First-principles data

adsorbed Mo atom on I-covered Mo(110) (I coverage 6.2 nm⁻²), 1.12 nm² cell / rev-vdW-DF2 / shortest bond from adsorbate Mo to surface Mo 2.38 Å